C5H4N2O3S2 in P-1, -1.2% biaxial strain in the (001) plane
functional: r2SCAN+D3(BJ)
remark: doubtful
hole mass (harmonic mean over directions): 1.795 m_e

CaZn₂O₃ in I4̄m2
functional: WC
remark: doubtful
hole mass (harmonic mean over directions): 1.949 m_e

nitrogen in P1̄, uniaxial strain ∥ [010]: +0.75%
functional: GAM
remark: doubtful
hole mass (harmonic mean over directions): 5.147 m_e

KNbN2 in Fd-3m
functional: r2SCAN
remark: doubtful
hole mass (harmonic mean over directions): 0.524 m_e

ytterbium(II) iodide in Pnma, in the unit cell of EuI₂
functional: PBEsol
remark: doubtful
hole mass (harmonic mean over directions): 8.491 m_e

CdHg₂S₃ in Cc
functional: GAM
remark: doubtful: the gap is so narrow that the bands may be inverted
hole mass (harmonic mean over directions): 0.117 m_e

wurtzite GaP in P63mc
functional: GLLB-SC
hole mass (harmonic mean over directions): 0.301 m_e
expt.: GaP (F-43m): hole mass = 0.67 m_e (300 K)

Na₆AsPS₈ in Pm, uniaxial strain ∥ [001]: -1%
functional: r2SCAN+rVV10
remark: doubtful
hole mass (harmonic mean over directions): 2.744 m_e

gold(III) chloride in P2₁/c, ε_biax = +1% in the (001) plane
functional: rev-vdW-DF2
remark: doubtful
hole mass (harmonic mean over directions): 1.980 m_e

Al₄Se₄BrClI₂ in P1
functional: HSE06+D3
remark: doubtful
hole mass (harmonic mean over directions): 0.724 m_e

Zn₄Cd₆SeSTe₈ in P1, ε_biax = +0.5% in the (001) plane
functional: PBEsol
hole mass (harmonic mean over directions): 0.161 m_e
energy relative to the unstrained cell: 0.215 meV/atom
mean in-plane stress, positive in tension: 0.315 GPa

Ge4SeTe3 in Pmc21
functional: TM
hole mass (harmonic mean over directions): 0.142 m_e

Si₂CN₄ in Aea2, -4.5% biaxial strain in (010), no Poisson relaxation
functional: WC
hole mass (harmonic mean over directions): 1.775 m_e

TlAgCdS₂ in P2/c
functional: LDA
hole mass (harmonic mean over directions): 0.817 m_e

Ge₂S₃Se in Cm
functional: HLE17
remark: doubtful
hole mass (harmonic mean over directions): 2.384 m_e

Ga2AlAs3 in C222
functional: r2SCAN
hole mass (harmonic mean over directions): 0.171 m_e
shear modulus (Hill average): 46.75 GPa
Young's modulus (Hill average): 115.8 GPa
Poisson's ratio (Hill average): 0.238
Vickers hardness (empirical estimate): 7.059 GPa

carbon disulfide in P4₂/mnm, P = 6 GPa
functional: HISS
remark: doubtful
hole mass (harmonic mean over directions): 0.561 m_e

C₃H₃BrN₂O₃ in P2₁/m
functional: r2SCAN+D3(BJ)
remark: doubtful
hole mass (harmonic mean over directions): 2.816 m_e

Na₂Li₄UO₆ in P3̄m1
functional: GAM
hole mass (harmonic mean over directions): 3.736 m_e

Pb2Zn3S2Se3 in Imm2
functional: r2SCAN
remark: doubtful
hole mass (harmonic mean over directions): 0.494 m_e

cinnabar-type mercury selenide, under +3.6% shear between [112̄0] and [11̄00]
functional: LDA
hole mass (harmonic mean over directions): 0.762 m_e
median energy of the optical transitions: 3.156 eV
expt.: unstrained HgSe (zinc blende, F-43m): hole mass = 0.78 m_e

SnTeS₄ in P1̄, ε_biax = -1% in the (100) plane
functional: r2SCAN+D3(BJ)
hole mass (harmonic mean over directions): 0.919 m_e
energy relative to the unstrained cell: 1.156 meV/atom
mean in-plane stress, positive in tension: -0.715 GPa

silver aluminum sulfide in R3̄m
functional: r2SCAN
hole mass (harmonic mean over directions): 0.663 m_e

hexagonal Gd2O3 in P-3m1, +0.8% biaxial strain in the (11-20) plane
functional: r2SCAN
hole mass (harmonic mean over directions): 1.023 m_e
largest spin moment on one atom: 6.751 μB